| Crystal | System | Theory | Remark | Result |
|---|---|---|---|---|
| SiH2(NEt2)2 adsorbed on bare TiN(111), ending in Ti | coverage 0.68 per nm², intact | r2SCAN+rVV10 | this method missed its lab check; the slab's magnetism is unchecked; the slab's magnetism is probably much exaggerated; at best metastable, as a reacted form is lower in r2SCAN+rVV10 | Ead (negative values indicate attraction to the surface) -3.51 eV |
| atom of chlorine bound to the silicon-terminated (111) face of NiSi2 already covered with 5.2 CH2CHCH2 units per square nanometer | 1.15 nm² cell | r2SCAN+rVV10//rev-vdW-DF2 | the same calculation in rev-vdW-DF2 missed its lab check on clean surfaces; the surface itself rearranges; the layer has a lower arrangement that the search missed; the search may have missed a lower arrangement of the layer | adsorption energy, with more negative values meaning stronger binding -3.67 eV; ΔE_ads relative to the clean surface (positive = weaker adsorption) 0.00 eV |
| atomic F adsorbed on Ru/Si-terminated CsCl-type RuSi(110) precovered with 14.4 F per nm² | 0.97 nm² cell | optB88-vdW//rev-vdW-DF2 | the same calculation in rev-vdW-DF2 missed its lab check on clean surfaces; the surface itself rearranges; the layer rearranges into a lower form than its reference; an adsorbed state may be short-lived; the layer has a lower arrangement that the search missed; the search may have missed a lower arrangement of the layer; may include a further rebuilding of the surface; the layer is metastable | adsorption energy, with more negative values meaning stronger binding -4.23 eV |
| SiHMe3 adsorbed on bare monoclinic HfO2(001) | coverage 0.95 per nm², intact | ωB97M-V//r2SCAN+rVV10 | not checked against measurements; the surface is metastable, as it has a lower form; at best metastable, as a reacted form is lower in r2SCAN+rVV10 | Ead (negative values indicate attraction to the surface) -1.05 eV |